Computed values

Task: estimate the ωB97X-D3(BJ) result for the reactant complex of the gas-phase abstraction Ir(acac)(cod) + H → Ir(CH3C(O)CHC(CH2)O)(cod) + H2 (doublet; acac: acetylacetonate, cod: 1,5-cyclooctadiene).
Answer: ΔS with respect to the free reactants at 298 K and 1 bar -99.3 J/(mol K), r(Ir–H) for the extra bond linking the two reactants 1.64 angstrom, bond order (Mayer) of the additional Ir···H bonding interaction between the reactants 0.85, net Hirshfeld charge on the first reactant moiety 0.07 e and net spin population on the first reactant fragment 0.84

Task: estimate the ωB97X-D3(BJ) result for the reactant complex of the gas-phase ligand exchange Ni(CH2CHCH2)Cp + AlH(CH3)2 → NiHCp + Al(CH2CHCH2)(CH3)2 (calculated as a singlet).
Answer: ΔS with respect to the free reactants at 298 K and 1 bar -182.4 J/(mol K), r(Ni–Al) for the extra bond linking the two reactants 2.55 angstrom, bond order (Mayer) of the additional Ni···Al bonding interaction between the reactants 0.26, r(C–Al) for the extra bond linking the two reactants 2.13 angstrom, bond order (Mayer) of the additional C···Al bonding interaction between the reactants 0.55 and net Hirshfeld charge on the first reactant moiety 0.10 e

Task: estimate the ωB97X-D3(BJ) result for the product complex of the gas-phase silylation RhCp(CO)2 + SiH4 → Rh(SiH3)(CO)2 + CpH (calculated as a singlet).
Answer: ΔS with respect to the free reactants at 298 K and 1 bar -162.0 J/(mol K) and net Hirshfeld charge on the first reactant moiety 0.14 e

Q: What does ωB97X-D3(BJ) give for the reactant complex of the gas-phase reaction MoO2Br2 + Si(OSiH3)3 → MoO2Br + SiBr(OSiH3)3 (doublet; second reactant: a molecular model of an E′ centre, which is a threefold Si with an unpaired electron; surface modeled: silica)?
A: The ΔS with respect to the free reactants at 298 K and 1 bar is -215.0 J/(mol K), the r(Mo–O) for the extra bond linking the two reactants is 2.54 angstrom, the bond order (Mayer) of the additional Mo···O bonding interaction between the reactants is 0.15, the net Hirshfeld charge on the first reactant moiety is 0.06 e and the net spin population on the first reactant fragment is 0.02.